When a surface Hf atom (bonded to 6 O, and to N of the adsorbate; 3.0 Å below the adsorbate-free surface's top heavy atom) beside intact adsorbed Al(NMe2)3 on OH-terminated amorphous HfO2 (6.7 OH nm⁻²) (adsorbate coverage of 0.84 per nm²) is calculated with HSE06 ΔSCF on r²SCAN+rVV10 geometries (remark: its lab check passed, but had no case like this; one small patch, and a learned potential made the glass; at best metastable, as a reacted form is lower; less sure for a transition metal in a compound), the Hf 4f7/2 binding energy shift relative to the substrate peak is 0.41 eV. We ran PBEsol ΔSCF on r²SCAN+rVV10 geometries on a Hf atom (bonded to O, H and 11 C, and to Mo of the surface) of intact adsorbed Hf(MeCp)2Me(OMe) on clean (110) surface of molybdenum (adsorbate coverage of 0.65 per nm²) (remark: not checked against measurements; partly dissociated, with a bond stretched by over 18%; at best metastable, as a reacted form is lower; less sure for a transition metal in a compound) and found that its core-level Hf 4f7/2 binding-energy shift (relative to Hf bonded to O and 11 C in gaseous Hf(MeCp)2Me(OMe), after adding the adsorbate-free surface's work function) is 0.23 eV. We ran r²SCAN ΔSCF on r²SCAN+rVV10 geometries on a Hf atom (in C9H24HfN3; bonded to 3 N, and to 2 Cl and O of the surface) of the adsorbed product of the step O-H* + Hf(NEtMe)4 → O-Hf(NEtMe)3* + HNEtMe on chlorinated α-Al2O3(0001), with 5.1 terminal Cl and 5.1 bridging OH per nm² (coverage 0.73 per nm²) (remark: not checked against measurements; the product may have lower forms; less sure for a transition metal in a compound) and found that its ΔBE(Hf 4f7/2) vs. Hf bonded to 4 N in Hf(NEtMe)4(g) is 3.57 eV, its initial-state core-level binding-energy shift of Hf 4f7/2 relative to Hf bonded to 4 N in TEMAH gas is 4.44 eV and its screening contribution to the Hf 4f7/2 binding-energy shift relative to gas-phase tetrakis(ethylmethylamido)hafnium (Hf bonded to 4 N) is -0.87 eV. We ran r²SCAN ΔSCF on r²SCAN+rVV10 geometries on a Hf atom (bonded to 4 Cl, and to 2 O of the surface) of intact adsorbed HfCl4 on α-cristobalite SiO2(101) with 4.9 OCH3 per nm² (coverage 0.61 per nm²) (remark: not checked against measurements; less sure for a transition metal in a compound) and found that its Hf 4f7/2 XPS peak shift in binding energy, referenced to Hf with 4 bonded Cl neighbours in HfCl4 vapour is -2.24 eV, its initial-state contribution to the Hf 4f7/2 core-level shift relative to Hf bonded to 4 Cl in gas-phase HfCl4 is -1.39 eV and its core-hole screening part of the Hf 4f7/2 CLS relative to Hf coordinated to 4 Cl in an isolated HfCl4 molecule is -0.85 eV. We ran PBEsol ΔSCF on r²SCAN+rVV10 geometries on a Hf atom (bonded to 4 Cl, and to 3 O of the surface) of intact adsorbed HfCl4 on pristine (101) facet of anatase TiO2 (adsorbate coverage of 0.86 per nm²) (remark: not checked against measurements; less sure for a transition metal in a compound) and found that its Hf 4f7/2 XPS peak shift in binding energy, referenced to Hf with 4 bonded Cl neighbours in HfCl4 vapour is -1.87 eV. When a Hf atom (bonded to 3 N and 5 C, and to O of the surface) of intact adsorbed HfCp(NMe2)3 on bare hexagonal La2O3(0001) (coverage 0.83 per nm²) is calculated with HSE06 ΔSCF on r²SCAN+rVV10 geometries (remark: not checked against measurements; a little less sure, as it converged slowly; less sure for a transition metal in a compound), the Hf 4f7/2 binding energy shift with respect to Hf coordinated by 3 N and 5 C in gas-phase CpHf(NMe2)3 is 0.13 eV. We ran PBEsol ΔSCF on r²SCAN+rVV10 geometries on a Hf atom (bonded to O and 11 C, and to O of the surface) of intact adsorbed Hf(MeCp)2Me(OMe) on Ru(0001), with a quarter layer of O in hcp hollows (2×2) (coverage 0.57 per nm²) (remark: not checked against measurements; at best metastable, as a reacted form is lower; less sure for a transition metal in a compound) and found that its core-level Hf 4f7/2 binding-energy shift (relative to Hf bonded to O and 11 C in gaseous Hf(MeCp)2Me(OMe), after adding the adsorbate-free surface's work function) is 0.30 eV. When a Hf atom (in C7H12HfNO; bonded to O, N and 5 C, and to 3 O of the surface) of the adsorbed product of the step O-Hf(C5H5)(NMe2)2* + H2O → O-Hf(C5H5)(NMe2)(OH)* + HNMe2 (earlier: HfCp(NMe2)3 binds at O-H and loses NMe2 as HNMe2) on hydroxylated (001) surface of monoclinic ZrO2 with 7.5 bridging OH groups per nm² (adsorbate coverage of 0.93 per nm²) is calculated with r²SCAN ΔSCF on r²SCAN+rVV10 geometries (remark: not checked against measurements; the product may have lower forms; less sure for a transition metal in a compound), the Hf 4f7/2 binding energy shift with respect to Hf coordinated by 3 N and 5 C in gas-phase CpHf(NMe2)3 is 1.02 eV, the initial-state part of the Hf 4f7/2 shift (relative to Hf bonded to 3 N and 5 C in gaseous HfCp(NMe2)3) is 1.84 eV and the final-state (screening) part of the Hf 4f7/2 shift (relative to Hf bonded to 3 N and 5 C in gaseous HfCp(NMe2)3) is -0.82 eV.